| crystal | system | functional | Bader charge of the Na atom (defect charge +1) [e] |
|---|---|---|---|
| hexagonal germanium dioxide | Na_i | DFT-r2SCAN | 0.87 |